DFT results

We ran PET-OMat-S (machine-learned potential) on monoclinic PbCd2ZnSe4 (Pm, monoclinic) (46% unlike-species pairs, Pm ordering) and found that its volume per atom is 30.4 Å^3/atom. When orthorhombic Zr2MnCu (Immm, orthorhombic) (+1.5% isotropic strain within the (001) plane) is calculated with r2SCAN, the unit cell dimension a is 6.495 angstrom, the unit-cell parameter b is 6.544 angstrom, the lattice parameter c is 12.70 angstrom, the D_calc is 7.403 g cm⁻³, the mean nearest-neighbor separation is 2.777 angstrom and the d_min(Cu–first shell) is 2.787 angstrom. We ran HSE06+D3 on GeH3BCl5NSi (P21/m) (at 2 GPa) and found that its volume per atom is 17.9 Å^3/atom. We ran PBEsol on Pb2Cd2SnSe5 (P-1) (at 1 GPa) (remark: doubtful: the gap is so narrow that the bands may be inverted) and found that its orientationally averaged effective hole mass (harmonic average) is 0.314 m0.